First-principles data

CsMoF4 (P21/c); HSE06; calculated energy gap 3.65 eV